DFT results

r2SCAN run on Sr₇H₁₂Cl₂ (P6̄) (remark: signs depend on the cell's orientation) finished: d11 (SHG) = 0.52 pm/V, d22 (SHG) = 0.32 pm/V
r2SCAN run on SrSi₆N₈ (Imm2) (remark: signs depend on the cell's orientation) finished: d33 (SHG) = -4.23 pm/V, d32 (SHG) = 1.08 pm/V, d31 (SHG) = 0.50 pm/V
r2SCAN run on ordered Mg₀.₇₅Cd₀.₂₅Te (P4̄3m) (remark: signs depend on the cell's orientation) finished: d14 (SHG) = 18.1 pm/V
r2SCAN run on silver gallium oxide (R3m) (remark: signs depend on the cell's orientation) finished: d33 (SHG) = -30.3 pm/V, d31 (SHG) = -13.4 pm/V, d22 (SHG) = -5.74 pm/V
r2SCAN run on Ag₃PSe₄ (Pmn2₁) (remark: signs depend on the cell's orientation) finished: d32 (SHG) = 20.2 pm/V, d33 (SHG) = -10.5 pm/V, d31 (SHG) = 8.64 pm/V
r2SCAN run on Ba₂MgBiSb (Cmc2₁) (remark: signs depend on the cell's orientation) finished: d32 (SHG) = -16.3 pm/V, d33 (SHG) = -9.02 pm/V, d31 (SHG) = -0.70 pm/V
r2SCAN run on Sr₄Zn₃F₁₄ (P6̄2m) (remark: signs depend on the cell's orientation) finished: d11 (SHG) = -0.05 pm/V